{"compound": "MgPd2Zr", "space_group": "I4/mmm, #139", "method": "GGA-PBEsol", "density of states N(E) averaged over approximately E_F ± 0.4 eV [states/eV per atom]": 0.655}
{"compound": "CdGdGe2Pt", "space_group": "F222, #22", "method": "GGA-PBEsol", "net magnetic moment μ [μB per atom]": 1.39}
{"compound": "MgAl2O4 spinel", "space_group": "Fd-3m", "system": "+1.6% uniaxial strain along [110], other dimensions held", "method": "r²SCAN", "energy relative to the unstrained structure [meV atom⁻¹]": 2.568, "σ (uniaxial, tension positive) [GPa]": 5.857}
{"compound": "Li2TiO3 (lithium metatitanate)", "space_group": "Cmmm, #65", "system": "in the unit cell of Li2ZrO3", "method": "WC", "calculated smallest valence-to-conduction band gap at the same k-point [eV]": 2.188}
{"compound": "ZnGa3Si4", "space_group": "Imm2", "method": "DFT-LDA", "remark": "doubtful: it includes the strain energy of another functional's geometry", "formation energy from the elements [eV atom⁻¹]": 0.27}
{"compound": "CdLi2Se4Si", "space_group": "I-4, #82", "system": "uniaxially strained by -0.8% along [100]", "method": "PET-OMat-S (machine-learned potential)", "lowest ω_opt(Γ) (< 0 if imaginary) [cm-1]": 58.97}
{"compound": "LaNiSi2", "space_group": "R-3m", "method": "HISS", "atomic volume [Å³/atom]": 18.0}
{"compound": "AgAsO4Sr", "space_group": "Cmcm, #63", "system": "in the unit cell of CaAgAsO4", "method": "r2SCANh", "calculated smallest valence-to-conduction band gap at the same k-point [eV]": 3.759}
{"compound": "BGa2P3", "space_group": "P3m1, #156", "system": "ε_biax = -1.5% in the (0001) plane", "method": "GGA-PBEsol", "lowest ω_opt(Γ) (< 0 if imaginary) [cm-1]": 73.99, "average κ_L at 300 K [W/m-K]": 37.09, "κ_lat ⊥ c at 300 K [W/m-K]": 37.45, "lattice thermal conductivity parallel to c (300 K) [W/m-K]": 36.38, "mean κ_lat of the monoisotopic crystal at T = 300 K [W/m-K]": 39.14}
{"compound": "ZnGeO3", "space_group": "Amm2", "method": "revTPSS", "atomic volume [Å³/atom]": 14.7}
{"compound": "CGa3N3Si", "space_group": "Pm, #6", "method": "GGA-PBEsol", "calculated energy gap [eV]": 2.56}
{"compound": "Mo2N3Zr", "space_group": "P4/nmm, #129", "method": "HSE", "formation energy from the elements [eV atom⁻¹]": -0.65}